Simulation summary

LAK run on Ti2CrN3 (I4/mmm), -0.75% biaxial strain in the (001) plane finished: calculated bandgap = 0.00 eV
r²SCAN run on KAsS3 (Immm) finished: calculated bandgap = 1.48 eV
r²SCAN+D4 run on K2SeCl2Br4 (#87) finished: calculated bandgap = 2.10 eV
optB88-vdW run on WSi2 (#62) finished: calculated bandgap = 0.00 eV [experiment: WSi2 (hexagonal, P6222): band gap 0.4 eV (film, resistivity vs temperature)]
HSE06 run on Pd4In3Sn3 (#2) finished: calculated bandgap = 0.00 eV
HSE06 run on ZrTa3O6 (#148) finished: calculated bandgap = 2.01 eV
PBEsol run on RhNi6Ag (#123) finished: calculated bandgap = 0.00 eV
r²SCAN+D3(BJ) run on TiPt2S2Se4 (#164), -2% biaxial strain in the (0001) plane (remark: doubtful: the gap is so narrow that the bands may be crossed or inverted) finished: calculated bandgap = 0.07 eV